Calculated properties

| crystal | symmetry | case | theory | remark | result |
|---|---|---|---|---|---|
| amorphous Si$_{28}$B$_{24}$N$_{54}$C$_{8}$H$_{10}$ cell representing SiBCN with 8 at.% H | - | one NO molecule, at one cell's bottleneck, in a ring of 8 Si, 3 B and 11 N atoms, centred 1.95 Å from the nearest atom of the undisturbed glass, closest contact O to H 2.00 Å, at the transition state | r2SCAN+rVV10 | the glass is a bond-switching model; the search can miss sites where the gas takes an electron or reacts; for the intact gas, which may also react with the glass | Bader charge of the molecule -0.13 e; share of the free molecule's spin that stays on it 0.94; bond length in the molecule 1.172 Å; largest displacement of an atom of the glass 0.16 Å; strain energy of the glass 0.19 eV |
| HfAl$_{2}$O$_{5}$ with an amorphous structure | - | one N2 molecule, at the minimum-energy site of one simulation cell, centre 0.73 Å from the closest atom of the guest-free glass, closest contact N···Hf = 2.30 Å | PBE0-D3(BJ) on r2SCAN+rVV10 geometries | not checked against measurements; a learned potential made the glass; bonds of the glass change; for the intact gas, which may also react with the glass; counted from a lower form of the glass | solution energy (from the free gas, negative if bound) 2.00 eV |
| a Ga dangling bond (backed by three N) with added S near the interface of Si3N4 on the polar faces of GaN | - | 0.6 Å into the GaN from interface 1, the Ga face, (0001), of GaN against Si3N4 | HISS | one site in one model; the site was built around H, so may be tight; a lower structure may be missing; the passivant also bonds to other atoms; its rebonding leaves an atom further out short of a bond; not checked against measurements | binding energy (positive if bound) relative to a free S atom (charge +1 before and after) 2.09 eV; binding energy (positive if bound) relative to a free S atom (Fermi level at mid-gap of GaN) 2.09 eV |
| the third transition state in the aqueous cleavage of the Si-N bond of SiF3-NHSiH3 (a cluster model of silicon nitride) by OH⁻ | - | 2 further explicit waters, etchant at 1 mol/L, associative path; at this point: Si-N breaks and H transfer | B3LYP-D4/C-PCM | - | Si-N distance (bond to the leaving group) 2.031 Å; magnitude of the imaginary frequency 286 cm-1 |
| the second transition state in the aqueous cleavage of the Si-Si bond of SiH2-SiH2 in the ring SiH2(SiH2)4 (a cluster model of amorphous silicon) by water | - | 3 further explicit waters, in pure water, direct path with no adduct; at this point: 2 H transfers | B3LYP-D4/C-PCM | - | Si-Si distance (bond to the leaving group) 3.920 Å; magnitude of the imaginary frequency 1032 cm-1 |
| cyclo[CH(CH$_{3}$)CH$_{2}$CH$_{2}$CH$_{2}$CH$_{2}$]* → cyclo[C(CH$_{3}$)CH$_{2}$CH$_{2}$CH$_{2}$CH$_{2}$]* + H* on the Si-terminated HfSi(210) surface (b < c < a setting) | - | - | RPBE//rev-vdW-DF2 | the reactant is unbound in this method, so this means little | activation barrier from the adsorbed reactant 1.35 eV |
| freestanding corundum-type Al$_{2}$O$_{3}$ (α phase, R$\bar{3}$c) nanosheet with (01$\bar{1}$2) faces and a thickness of 8 cation layers | - | indices on the 4.8×4.8×13.0 Å cell, (2×2) cell, no passivation, 1 substitutional La on Al per 97 Å² supercell, dopants at mid-slab | r2SCAN+rVV10 | not checked against measurements | mean effective coordination number of La 5.3; mean bond length of La 2.245 Å; mean Bader charge of La 2.05 e; mean change in the bond vectors far from the dopants 0.03 Å |
| fluorine substituting for oxygen in amorphous indium gallium zinc oxide (In:Ga:Zn = 2:3:1) | - | site: O, original bonds: O–Ga 1.85 Å, O–Ga 2.02 Å, O–In 2.09 Å | r²SCAN | a learned potential made the glass; not checked against measurements; one site in one model | Fermi level, counted upwards from the conduction band minimum, at which the ion takes two electrons and parts into a neutral O vacancy and a distant ion (charge +1) 0.68 eV |
| RuO2 | P42/mnm | F migration by the interstitial mechanism, in the slowest direction, within the (001) plane | PBEsol + harmonic transition-state theory on rescaled r2SCAN geometries and vibrations | not checked against measurements; run without spin, though r2SCAN would give the crystal moments; one saddle of the network is mostly a move of host atoms, with an assumed prefactor; an unconverged hop may be higher; a lower path may have been missed; most of the impurity would be trapped at vacancies, so a measured diffusivity would be lower | log10 of the diffusivity in m²/s (100 °C) -22.1; log10 of the diffusivity in m²/s (400 °C) -15.7; log10 of the diffusivity in m²/s (800 °C) -12.8; activation energy of diffusion (Arrhenius slope at 400 °C) 1.06 eV; log10 of the diffusion prefactor D0 in m²/s (400 °C) -7.8 |
| Si/Ti-terminated TiSi(210) with H at the transition state for inward diffusion | - | axes b < c < a, the most weakly bound atom of an adsorbed layer of 10.3 H atoms/nm² (10 per cell), with the others left on the surface, between its most stable site up to 2.15 Å deep and that 2.15 to 4.3 Å deep | rev-vdW-DF2 | the saddle leads to a state with another adatom moved | vibrational frequency of H in the fixed host (lower of two modes across the path) 963 cm⁻¹; vibrational frequency of H in the fixed host (higher of two modes across the path) 2125 cm⁻¹ |
| TiN (100) surface, no adsorbates | - | etch step *NH2 + *NH → *N + NH3(g) (NH3 forming from NH2 and a neighbouring NH; once the site has reacted with 3 HBr), 1.16 nm² surface cell | RPBE//r2SCAN+rVV10 | not checked against measurements; its electronic state is in doubt; the initial surface may have a lower form; the reference surface relaxed to a lower form | reaction energy (to the adsorbed products, before desorption) -1.08 eV |
| amorphous silicon oxycarbide with 9% C and no H (modelled as Si42C10O64) | - | reaction Si-C + H2S → Si-SH + H-C of one molecule with one Si-C bond, at one 1.94 Å bond picked for a low transition state, with the attacked Si bonded to 3 O and 1 C, and the leaving C to 4 Si at angles of 106°, 110° and 114° to the bond | rev-vdW-DF2 on r2SCAN+rVV10 geometries | barely checked against measurements; the glass is a bond-switching model; probably about 0.2 eV too low, to judge by coupled cluster on molecules | transition-state energy (relative to the free gas and the empty glass) 1.79 eV; activation barrier (from the molecule's lowest state beside the bond) 2.28 eV |
| gaseous NbF5(PMe3) | - | name: pentafluoro(trimethylphosphine)niobium | PBE0-D3(BJ)//ωB97X-D3(BJ) | not checked against measurements | vertical ionization energy 9.92 eV; adiabatic ionization energy (the cation is in loosely held pieces) 8.44 eV; vertical electron affinity 0.58 eV; adiabatic electron affinity 1.30 eV; anion vertical detachment energy 1.95 eV |
| MgAl$_{2}$O$_{4}$ with an amorphous structure | - | reaction Al-O + HF → Al-F + H-O of one molecule with one Al-O bond, single typical site, bond length 1.74 Å, target Al coordination: 4 O, leaving O coordination: 2 Al and 1 Mg, angles to the bond at O: 94°, 122° | r2SCAN on r2SCAN+rVV10 geometries | the same calculation in r2SCAN+rVV10 missed its lab check on reaction energies; a learned potential made the glass; other bonds change too; the search is unsure in glasses with a metal; the molecule falls apart with no barrier; the attacked bond doesn't fully break; includes a lasting rearrangement of the glass | reaction energy (from the free gas and the empty glass, negative if favourable) -0.19 eV |
| β-Ga2O3 | C2/m | Cd on Ga's site, on the Ga site with 6 O neighbours at a mean 2.00 Å, net spin 1 μB at charge 0 and 0 μB at charge -1 | r²SCAN | the host also self-traps holes; such energies were too low in their lab check | vertical photoionization energy (hole release from charge 0) 1.08 eV |
| amorphous LaAlO$_{3}$ with one added Sn atom | - | q = 0, average of the lowest-energy sites of the cells | DD-PBE0 on r2SCAN geometries | not checked against measurements; a learned potential made the glass | solution energy (against a free Sn atom) -0.46 eV |
| phosphorus | Cmce, #64 | A17 type, a < c < b, [001] tensile loading with all other stress components relaxed | rev-vdW-DF2 | - | true tensile stress (at 15% tensile strain) 5.35 GPa; true tensile stress (at 17.5% tensile strain) 5.93 GPa; true tensile stress (at 20% tensile strain) 6.45 GPa; true tensile stress (at 22.5% tensile strain) 6.82 GPa; true tensile stress (at 25% tensile strain) 7.09 GPa; true tensile stress (at 27.5% tensile strain) 7.32 GPa |
| ordered Hf$_{0.5}$Zr$_{0.5}$O$_{2}$ | Pc, #7 | Ti$_{\mathrm{Hf}}$–H$_{\mathrm{i}}$, polar orthorhombic phase, Hf and Zr in alternate (001) planes, charge 0, spin 1/2, about C1 symmetry, nucleus: Zr with 7 O at 2.04 to 2.26 Å, 3.33 Å from the atom with the most spin | DD-PBE0 on HSE06 geometries | - | net spin on the atom (in its Voronoi cell) 0.003 electrons |
| O_i in amorphous InGaZnO$_{4}$ generated with a cooling rate of 3 K/ps | - | - | HISS | a learned potential made the glass; not checked against measurements; it may sooner change its charge at some sites; a lower hop is often missed | standard deviation over sites of the lowest single-hop barrier (charge -2, the spare oxide ion moves on) 0.39 eV |
| reaction SiH3CH3* → CH3* + SiH3* on Ni-terminated δ-Ni2Si(100) (axes b < a < c) precovered with 5.7 Cl per nm² | - | surface cell area 1.05 nm² | r2SCAN+rVV10//rev-vdW-DF2 | the same calculation in rev-vdW-DF2 missed its lab check on clean surfaces' barriers; the layer rearranges into a higher form than its reference, and a lower one may exist; the barrier may be too low, as DFT didn't follow the whole path | activation barrier from the adsorbed reactant 1.44 eV; reverse activation barrier from the separately adsorbed products 1.39 eV; energy of the transition state relative to the gas-phase reactant -0.35 eV |
| gaseous AuMe(PF3) | - | name: methyl(trifluorophosphine)gold | binary-encounter-Bethe (BEB) theory on G0W0 levels//ωB97X-D3(BJ) | not checked against measurements | total electron-impact ionization cross section at 70 eV 15.3 Å²; total electron-impact ionization cross section at 100 eV 15.5 Å²; total electron-impact ionization cross section at 200 eV 13.1 Å²; total electron-impact ionization cross section at 500 eV 8.14 Å²; total electron-impact ionization cross section at 1000 eV 5.06 Å² |
| amorphous indium zinc oxide with an atomic In:Zn ratio of 5:1 | - | In atom (neighbours O at 2.15, 2.16, 2.18, 2.23 and 2.45 Å; H at 1.82 Å; nearest metal Zn at 3.06 Å; 1.82 Å from the defect) at an O vacancy holding one H (charge -1; as H on metal; the missing O was bonded to 3 In; nearest metals In at 1.7 Å, In at 1.9 Å, In at 2.3 Å, Zn at 3.0 Å and In at 3.8 Å) | r²SCAN | not checked against measurements; a learned potential made the glass; it may ionize in a larger cell; metals trap two of the electrons, and in HSE06 such forms are almost never as stable as charge +1; without the cell's charged background, about 0.2 eV higher per unit of positive charge; with the core hole its sign may differ | initial-state In 1s binding-energy shift (relative to its element's mean in the defect-free film) -0.14 eV; initial-state In 1s binding-energy shift (relative to the same atom without the defect) -0.14 eV |
| reaction 1.362 W(s) + HCHO(g) → 0.02128 W17O47(s) + WC(s) + H2(g) | - | - | optB88-vdW//rev-vdW-DF2 | not checked against measurements | electronic reaction energy -2.52 eV; reaction free energy with each gas at 1 bar (200 °C) -2.36 eV; reaction free energy with each gas at 1 bar (300 °C) -2.30 eV; reaction free energy with each gas at 1 bar (400 °C) -2.24 eV |
| a free-standing (110) film of 6 cation layers cut from rutile (P42/mnm) GeO2 | - | 2×1 cell, bare, doped with 2 Y for Ge and 1 O vacancy per 36 Å² cell, dopants in the outermost cation layer | one-shot HSE06 on r2SCAN+rVV10 orbitals and geometries | not checked against measurements; the k-mesh can miss a band edge | ionisation energy (face near the dopants) 8.46 eV; ionisation energy (far face) 9.06 eV; electron affinity (face near the dopants) 5.08 eV; electron affinity (far face) 5.68 eV; computed band gap (counting any surface states) 3.38 eV |
| decomposition of MoO$_{2}$Cl$_{2}$* to MoOCl$_{2}$* + O* over silicon-terminated tetragonal MoSi$_{2}$(112) with preadsorbed hydrogen (7.3 atoms/nm²) | - | surface cell area 1.24 nm² | rev-vdW-DF2 | this method missed its lab check on clean surfaces' barriers; the surface itself rearranges; the layer rearranges into a higher form than its reference, and a lower one may exist; an adsorbed state may be short-lived; it may split as it lands | activation barrier from the adsorbed reactant 0.70 eV |
| zirconium disilicide | Cmcm, #63 | Cu$_{\mathrm{i}}$ defect | RPBE on r2SCAN geometries | not checked against measurements | solution energy (against bulk Cu) 0.72 eV |
| substitutional Nb at a top-layer Ru site of Al/Ru-terminated RuAl(110) | - | - | RPBE on rescaled rev-vdW-DF2 geometries | the same calculation in rev-vdW-DF2 missed its lab check on pure metals | substitution energy (Nb taken from solid Nb, Ru returned to solid Ru) 0.02 eV; segregation energy (from the like site 4.2 Å deep, negative if this site is favored) -0.48 eV |
| monoclinic HfO2 | P21/c | C on O's site next to Zr on Hf's site, charge +3, spin 1/2, on the O site with 3 Hf at a mean 2.08 Å, about C1 symmetry, nucleus: Hf with 7 O at 2.07 to 2.20 Å, 2.91 Å from the atom with the most spin | HSE06 | - | net spin on the atom (in its Voronoi cell) 0.008 electrons; net p spin on the atom (in its PAW sphere) 0.001 electrons; net d spin on the atom (in its PAW sphere) 0.006 electrons |
| gaseous Nb(NtBu)H | - | name: (tert-butylimido)hydridoniobium | binary-encounter-Bethe (BEB) theory on G0W0 levels//ωB97X-D3(BJ) | not checked against measurements | total electron-impact ionization cross section at 8 eV 0.383 Å²; total electron-impact ionization cross section at 10 eV 1.21 Å²; total electron-impact ionization cross section at 12 eV 2.61 Å²; total electron-impact ionization cross section at 15 eV 5.39 Å²; total electron-impact ionization cross section at 20 eV 10.3 Å²; total electron-impact ionization cross section at 30 eV 16.4 Å² |
| Mn at the Mo(110)/TaN(0001) coincidence interface with N-terminated WC-type TaN | - | one impurity atom per 1.05 nm², near-coincidence match of 15:14 surface cells, in-plane rotation 0.4°, misfit accommodated by straining TaN 1.4% and -0.7% | PBEsol | not checked against measurements; an idealized interface, with no sites tried inside the TaN | segregation energy from a substitutional site in bulk Mo (negative if bound) (most stable site) -0.02 eV |
| diplatinum silicide | I4/mmm, #139 | - | RPBE on rescaled r2SCAN geometries | not checked against measurements | bulk ballistic conductance per area at 300 K (along [100]) 0.489 ×10¹⁵ S/m² |
| bare (111)-oriented silver surface | - | ordered monolayer of the thiol C11H22S (R-SH → RS* + ½ H2, R = undec-10-enyl), molecules packed at 5.56 per nm², 2 to a cell | rev-vdW-DF2 | without the metal adatoms that real thiolates bind | number of gauche bonds in the tails 0 per cell; mean number of bonds to the surface 2.5 per molecule; mean bond length from the molecule's S to the surface's Ag 2.62 Å |